Computed values

Formula; Space group; Method; Mean distance between the thallium site and the 14 closest atoms [Å]
Ba1 Sn2 Te4 Tl2; No. 12; HSE06; 3.978